First-principles data

We ran DFT-HSE06 on a neutral Rh_{Ir} center in Rh₅Ir₄ (I4/mmm, tetragonal) (periodic cell with 27 atoms) and found that its N(E) within ~0.4 eV of E_F is 0.852 states/eV per atom.

When Cr substituting for Cu in Cu (Fm-3m) (1 in 27) is calculated with HSEsol, the N(E) within ~0.4 eV of E_F is 0.235 states/eV per atom, the cell spin magnetic moment is 4.037 μ_B and the largest single-site spin moment (m_max) is 3.759 μ_B.

When In₄Ca₉ (I4/m, tetragonal) is calculated with DFT-r2SCAN, the N(E) within ~0.4 eV of E_F is 0.763 states/eV per atom.

We ran DFT-HSE06 on a neutral Ir_{Sc} center in CrIrSc₂O₈ (Cmmm, orthorhombic) (periodic cell with 24 atoms) and found that its N(E) within ~0.4 eV of E_F is 0.055 states/eV per atom, its spin polarisation near the Fermi level is 31.81 %, its cell spin magnetic moment is 4 μ_B and its largest single-site spin moment (m_max) is 1.919 μ_B.

We ran DFT-PBEsol on Ta₂BaNaO₆ (C2/m, monoclinic) and found that its N(E) within ~0.4 eV of E_F is 0.168 states/eV per atom.

When a neutral V_{Ti} center (next to 2 C and 4 N) in NbTi₂C₂N (I4mm, tetragonal) (periodic cell with 30 atoms) is calculated with DFT-PBEsol, the N(E) within ~0.4 eV of E_F is 0.275 states/eV per atom.

When PtZrSi₂ (Cmcm, orthorhombic) is calculated with DFT-r2SCAN, the N(E) within ~0.4 eV of E_F is 0.231 states/eV per atom.

We ran DFT-PBEsol on Pt₂YGe (Pnma, orthorhombic) and found that its N(E) within ~0.4 eV of E_F is 0.368 states/eV per atom, its Hill shear modulus is 56.99 GPa, its Young's modulus (Voigt–Reuss–Hill average) is 152.4 GPa, its ν_H is 0.337, its polycrystalline longitudinal sound velocity is 4.245 km s⁻¹ and its polycrystalline transverse sound velocity is 2.105 km s⁻¹.